Crystal; Symmetry; System; Functional; Remark; Axial hyperfine parameter b of ⁹¹Zr (defined by A∥ = a + 2b) [MHz]
monoclinic zirconia; P21/c; O-site vacancy complexed with an O-site vacancy, charge +1, spin 1/2, on the O site with 4 Zr at a mean 2.21 Å and the O site with 3 Zr at a mean 2.09 Å, about C1 symmetry, nucleus: Zr with 5 O at 2.03 to 2.23 Å, 3.47 Å from the atom with the most spin; DD-PBE0 on HSE06 geometries; "hardly checked against measurements for such a metal; the orbital term is left out, and may be large; the isotropic part lacks core polarization"; -10.6